Simulation summary

* tetragonal MgIn3 (P4/mmm), initialized in the P4/mmm phase: DFT (PBE) E_f -0.04 eV atom⁻¹
* monoclinic In5AlP2As4 (Pm): DFT (PBEsol) (remark: doubtful: it includes the strain energy of another functional's geometry) E_f -0.23 eV atom⁻¹